low-density a-InGaZnO₄ (ρ = 4.75 g/cm³), Zn atom (bonded to 4 O; 2.93 Å from the defect) at interstitial H (charge -1; as a hydroxyl; nearest metals Ga at 2.3 Å, Zn at 2.4 Å, In at 2.6 Å, Zn at 2.9 Å and In at 3.0 Å)
functional: HSE06 on r2SCAN geometries
remark: such values missed their lab check; a learned potential made the glass; metals trap two of the electrons, and in HSE06 such forms are almost never as stable as charge +1; the sign means little, as η is near 1
quadrupole coupling C_Q of ⁶⁷Zn: 9.2 MHz